Computed values

According to a collision-limit estimate on ωB97M(2)//PBE0-D3(BJ), the gas-phase reaction ZnMe(NiPr2) → ZnMe + NiPr2 (remark: not checked against measurements) has a common logarithm of an upper bound on the high-pressure-limit rate constant in s⁻¹ at 200 °C of -16.0, a common logarithm of an upper bound on the high-pressure-limit rate constant in s⁻¹ at 300 °C of -9.9 and a common logarithm of an upper bound on the high-pressure-limit rate constant in s⁻¹ at 400 °C of -5.7.

At the r2SCAN-D4/SMD//B3LYP-D4 with no outer waters level, the aqueous equilibrium [TiF(OH)3(H2O)2] + HF ⇌ [TiF2(OH)2(H2O)2] + H2O (remark: not checked against measurements, and ωB97M-V/SMD's mean absolute error on binding constants is 8.1 log units) shows a log K at 25 °C of 10.9.

According to r²SCAN, vacancy-compensated Mg-doped Hf0.5Zr0.5O2 in the antipolar Pbca structure, 9.38% Mg on cation sites, 4.69% V_O on O sites (stress-free, Zr15Hf14Mg3O61 SQS supercell, one configuration) (remark: not checked against measurements) has a shortest lattice parameter of the pseudocubic cell of 5.040 Å, an intermediate axis length of the pseudocubic unit cell of 5.094 Å and a length of the longest pseudocubic cell edge of 5.192 Å.

According to DD-r2SCAN, an As interstitial defect in diamond cubic Si (lowest-energy structure taken separately for each charge) has a (-1/0) CTL above the VBM of 0.73 eV, a d(ET − EV)/dp, 0/-1 level of -9 meV/GPa and a rate of change with pressure of EC − ET for the (0/-1) level of -8 meV/GPa.

According to HSE06 on r2SCAN+rVV10 geometries, monoclinic ZrO2 (P21/c) alloyed with Ce at 6.25% of the metal sites (-3% biaxial strain relative to the polar phase's (001) plane, lowest-energy orientation for this phase, one Zr30Ce2O64 SQS cell) (remark: not checked against measurements; the monoclinic phase is strongly distorted) has an energy relative to the polar orthorhombic Pca2_1 film of -42.1 meV per formula unit.

According to harmonic transition-state theory on rev-vdW-DF2, the reaction CH2OH* → HCHO* + H* on Co/Si-terminated CoSi2(110) (remark: this method missed its lab check on barriers) has a log10 kf(200 °C) in s⁻¹ of 10.7, a log10 kf(300 °C) in s⁻¹ of 11.1, a log10 kf(400 °C) in s⁻¹ of 11.4 and a log10 of the reverse rate coefficient in s⁻¹ per surface site at 300 °C, for unit coverages of the reacting species of 4.1.

At the ωB97M(2) with measured sublimation enthalpies level, the reaction Ru(C6H6)(chd)(g) → Ru(s) + chd(g) + C6H6(g) (chd: 1,3-cyclohexadiene) (remark: the same calculation in ωB97M-V missed its lab check) shows a reaction enthalpy ΔH at T = 298 K of -0.22 eV.

According to ωB97M-V//r2SCAN+rVV10, the reaction (O)2Hf(NEtMe)2* + H2O → (O)2Hf(NEtMe)(OH)* + HNEtMe (co-reactant's ligand exchange; following O-H* + Hf(NEtMe)4 → O-Hf(NEtMe)3* + HNEtMe and then O-H* + O-Hf(NEtMe)3* → (O)2Hf(NEtMe)2* + HNEtMe; the grafted Hf is bonded to three O of the surface) on m-HfO2(-111) surface with mixed hydroxylation, 2.3 bridging and 2.3 terminal OH per nm² (1.31 nm² surface cell) (remark: not checked against measurements) has a binding energy before reaction (negative if bound) of -1.32 eV, a ΔE_rxn from the separated reactants to the separated products of 0.23 eV, a reaction energy from separated reactants to separated products, best site found of -0.62 eV, a ΔE_rxn from the separated reactants to the adsorbed products, prior to desorption of -1.24 eV and an E_des (product) of 1.46 eV.

According to HSE06//r2SCAN+rVV10, the reaction HF(g) → HF(surface, split or whole) on β-Si3N4(0001) with 6.0 F and 6.0 NH per nm², after adsorbing 0.7 HF per nm² (1.50 nm² cell) (remark: not checked against measurements) has a ΔEr averaged over coverage from 0 to this value of -0.19 eV.

According to HSE06 on r2SCAN geometries, a Zn atom (neighbours O at 1.89, 1.90, 1.98 and 2.25 Å; nearest metal Ga at 2.70 Å; 4.62 Å from the defect) at an O vacancy (charge +1; the missing O was bonded to 1 In, 1 Ga and 1 Zn; nearest metals Ga at 1.5 Å, Zn at 2.0 Å, In at 2.4 Å, Zn at 3.0 Å and In at 3.6 Å) in a-InGaZnO4 at a low density of 5.24 g/cm³ (remark: a learned potential made the glass; this form is never the stable one in HSE06) has a s contribution to the local spin moment in the PAW sphere of 0.005 electrons, a p component of the local spin magnetization in the PAW sphere of 0.004 electrons and a spin-up minus spin-down d occupation in the atom's PAW sphere of 0.001 electrons.

According to LAK on r2SCAN geometries, an In atom (bonded to 4 O; 3.89 Å from the defect) at interstitial H (charge -1; as a hydroxyl; nearest metals Zn at 2.5 Å, Ga at 2.6 Å, Zn at 2.6 Å, Zn at 2.6 Å and In at 2.7 Å) in a-InGaZnO (In:Ga:Zn = 3:1:2) (remark: such values missed their lab check, which had only other elements; a learned potential made the glass; it may ionize in a larger cell; metals trap two of the electrons, and in HSE06 such forms are almost never as stable as charge +1; includes a lasting rearrangement of the glass; the sign means little, as η is near 1) has a ¹¹⁵In C_Q of 278 MHz.

At the PBEsol on HSE06 geometries level, the model's 7 O atoms bonded to two Al and one Ge in the amorphous Al2O3 in a stack of Al2O3/Ge(001) interface (remark: atoms' shifts narrowly missed their lab check; one small model of the interface) shows a mean O 1s chemical shift (initial state) from the average binding energy in the bulk-like region of the amorphous Al2O3 of 0.69 eV, a lowest initial-state shift ΔEB of the O 1s level relative to its mean in the interior of the amorphous Al2O3 of -0.18 eV and a highest O 1s core-level BE shift excluding final-state effects, referenced to the mean line inside the amorphous Al2O3 of 1.22 eV.

According to GGA-PBEsol, LaScO3 perovskite ((001) film, +2% epitaxial strain, P21/m structure, pseudocubic cell with a ≤ b) (remark: the same calculation in PBEsol on the r2SCAN+rVV10 structure missed its lab check) has an optical dielectric constant ε_opt (E ∥ a) of 5.11, a clamped-ion permittivity along the b axis of 4.94 and an optical-frequency dielectric constant for E ∥ c of 5.12.

At the r²SCAN level, an In atom (bonded to 5 O; 3.94 Å from the defect) at an O vacancy holding two H (charge +2; as one H on metal and a hydroxyl; the missing O was bonded to 1 In and 3 Ga; nearest metals Ga at 1.9 Å, Ga at 2.2 Å, Ga at 2.3 Å, In at 2.5 Å and Ga at 3.6 Å) in amorphous InGaO_x (In/Ga = 1/5) (remark: such values missed their lab check, which had only other elements; a learned potential made the glass) shows a ¹¹⁵In C_Q of 324 MHz and an EFG tensor asymmetry of 0.36.

At the r²SCAN level, a Co interstitial defect in alpha-Al2O3 in R-3c, no. 167 (net magnetization 0 μB (q = -1), 1 μB (q = -2)) (remark: a lower electronic state was found; one charge would lose its carrier to a band; from an extrapolated curve; such values missed their lab check) shows a Franck–Condon relaxation energy in charge state -2 after a vertical transition from charge state -1 of 2.25 eV.

According to LAK on r2SCAN geometries, an O atom (neighbours Zn at 1.90 Å (which has 4 O), In at 2.05 Å (5 O), In at 2.14 Å (6 O); 2.43 Å from the defect) at an O vacancy holding two H (charge +1; as two H on metals; the missing O was bonded to 2 In and 1 Ga; nearest metals Ga at 1.7 Å, In at 2.1 Å, Zn at 3.1 Å, In at 3.3 Å and Zn at 3.3 Å) in amorphous In-Ga-Zn oxide (In:Ga:Zn = 5:1:6) (remark: a learned potential made the glass; the structure isn't a minimum in HSE06; this form is never the stable one in HSE06) has a s contribution to the local spin moment in the PAW sphere of 0.005 electrons and a p component of the local spin magnetization in the PAW sphere of 0.134 electrons.

According to RPBE//r2SCAN+rVV10, the reaction 1/2 H2(g) → H(surface) on initially clean Ge(100)-p(2×2) with buckled dimers after adsorption of 7.8 H atoms per nm² (1.28 nm² surface cell) (remark: r2SCAN+rVV10 missed its lab check on metals; a rebuilt layer, which a real surface needn't reach) has a ΔEr averaged over coverage from 0 to this value of -0.28 eV and an average ΔE of reaction over the coverage range from 6.2 per nm² to the present coverage of 0.10 eV.

According to ωB97M-V//ωB97X-D3(BJ), the gas-phase dissociation MoO2Et → Mo(O)Et + O (remark: not checked against measurements) has a bond cleavage energy at 0 K of 6.65 eV.

According to B2GP-PLYP-D3(BJ)//ωB97X-D3(BJ), the gas-phase dissociation InMe2(OSiMe3) → InMe(OSiMe3) + CH3 (remark: not checked against measurements) has a bond cleavage energy at 0 K of 2.56 eV.

At the rev-vdW-DF2//r2SCAN+rVV10 level, tetrakis(dimethylamido)hafnium adsorbed on a full inhibitor layer of ethanol (bound by EtOH + OH* → C2H5O* + H2O; 4.7 per nm²) on amorphous Ta2O5 with 4.7 OH per nm² (1.27 nm² cell) (remark: not checked against measurements; one patch of a glass that a learned potential made; the slab has a lower form) shows an energy of molecular adsorption, with negative values meaning bound of -0.99 eV.

At the DFT-LDA level, polar orthorhombic (Pca21) HfO2 with La on 6.25% of the cation sites and Nb on 6.25% of the cation sites ((001) film at -2% biaxial strain, one quasi-random Hf28La2Nb2O64 cell, single domain, axis 1 the long one and 3 along the polarization as counted from fluorite) (remark: not checked against measurements) shows an elastic constant C44 of 92 GPa, an elastic constant C55 of 100 GPa and an elastic constant C66 of 147 GPa.

According to r2SCAN+rVV10, one Rh atom on free-standing monolayer 1H-MoS2 with O in place of one S of the upper face (where it lands from above, in a periodic sheet of 81 atoms) has a HOMO energy referenced to vacuum at the atom-bearing face of -5.23 eV and a lowest unoccupied eigenvalue aligned to the electrostatic vacuum potential on the atom's side of -4.57 eV.

At the a collision-limit estimate on r2SCAN-D4//PBE0-D3(BJ) level, the gas-phase reaction GeCl3I → GeCl3 + I (remark: not checked against measurements) shows a common logarithm of an upper bound on the high-pressure-limit rate constant in s⁻¹ at 200 °C of -8.7, a common logarithm of an upper bound on the high-pressure-limit rate constant in s⁻¹ at 300 °C of -4.2 and a common logarithm of an upper bound on the high-pressure-limit rate constant in s⁻¹ at 400 °C of -1.1.

At the r²SCAN level, tetragonal SnO2 (P42/mnm) with 2.08% of the O atoms replaced by F (1.1×10²¹ cm⁻³) (periodically doped with neutral impurities, r2SCAN cell parameters from before doping) (remark: the same calculation in HSE06 missed its lab check) shows a spin-orbit correction to the optical effective mass m*_opt in a rigid-band model of the pristine host at equal electron density of 0.0 %.

According to optB88-vdW//r2SCAN+rVV10, the reaction SiMe3(OMe) → C4H11OSi* + H* (by C-H scission; SiMe3(OMe) = methoxytrimethylsilane) on bare Cu(111) (0.88 nm² cell) (remark: not checked against measurements) has an E(adsorbed products) − E(separated reactants) of 0.11 eV.

According to RPBE, Mo substituting for Si at the (112)[1-10] symmetric tilt grain boundary in C11b MoSi2 (one antisite atom per 0.82 nm²) (remark: not checked against measurements) has an embrittling potency per antisite atom in the Rice-Wang model, in the sign convention negative = embrittler and positive = cohesion enhancer, for the most stable site on either fracture surface of 0.18 eV.

According to HSE, P42/nmc tetragonal ZrO2, Cr on 6.25% of cation sites, compensating O vacancies on 1.56% of O sites (stress-free, Zr30Cr2O63 SQS supercell, one configuration) (remark: not checked against measurements; the tetragonal cell is distorted, and is tetragonal only on average) has a shortest lattice parameter of the pseudocubic cell of 5.075 Å, an intermediate axis length of the pseudocubic unit cell of 5.087 Å and a length of the longest pseudocubic cell edge of 5.210 Å.

At the HSE level, the vacancy–vacancy complex (v(Ge)–v(O)) in argutite (GeO2) (lowest-energy structure taken separately for each charge) (remark: not checked against measurements) shows a lowest eigenvalue of the elastic dipole tensor in charge state -2, with the Fermi level at the VBM (positive for lattice expansion) of 2.5 eV, a median eigenvalue of Pij for q = -2 and EF = Ev (positive = lattice expansion) of 7.8 eV and a largest elastic dipole eigenvalue at charge -2, Fermi energy at the valence-band maximum (positive if the lattice expands) of 17.5 eV.

At the r²SCAN level, an O atom (bonded to 1 In and 2 Ga; 2.51 Å from the defect) at an O vacancy (charge 0; the missing O was bonded to 2 In and 1 Ga; nearest metals In at 1.6 Å, In at 1.8 Å, Ga at 2.2 Å, Ga at 3.6 Å and Ga at 3.7 Å) in amorphous InGaO_x (In/Ga = 1/1) (remark: not checked against measurements; a learned potential made the glass; with the core hole its sign may differ) shows an O 1s XPS binding energy shift (initial-state approximation) referenced to the mean of all O sites in the defect-free film of 0.41 eV and an O 1s binding energy shift in the initial-state approximation, relative to the same atom without the defect of 0.51 eV.

According to r2SCAN-D4//ωB97X-D3(BJ), gaseous VO⁻ (triplet, anion of: vanadium monoxide) (remark: the singlet is spin-contaminated, so the true gap is probably about twice this) has a ΔE(triplet → singlet) excluding zero-point energy of 0.22 eV.

At the r2SCAN+rVV10 level, vacancy-compensated Nd-doped ZrO2 (monoclinic, P21/c) with 6.25% Nd on cation sites and 1.56% vacancies on O sites (0% biaxial strain relative to the polar phase's (111) plane, lowest-energy orientation for this phase, one Zr30Nd2O63 SQS cell) (remark: not checked against measurements) shows an orientationally averaged static dielectric constant, clamped cell of 22.4, an out-of-plane static permittivity at fixed strain, long axis about 55° and twofold axis about 55° from the film normal, with the normal inside the obtuse monoclinic angle of 24.1, a tr(ε∞)/3 of 5.04, a lowest eigenvalue of the clamped static dielectric tensor of 20.3, a second-largest principal static permittivity at constant strain of 21.6 and an ε_max^S (static, largest principal value) of 25.2.

According to CCSD(T)//ωB97X-D3(BJ), the gas-phase dissociation Al(NEt2) → Al + NEt2 (remark: not checked against measurements) has a bond cleavage energy at 0 K of 3.74 eV.